compound, space group, system, theory, minimum direct G0W0 band gap (r2SCAN starting point) [eV], G₀W₀/r²SCAN gap difference Eg(direct) − Eg(fundamental) [eV]
fresnoite-type barium titanium germanate, P4bm, -, G₀W₀@r²SCAN, 6.35, 0.09
K9SrMo5TcO24, P1, start: r²SCAN, G₀W₀@r²SCAN, 6.11, 0.01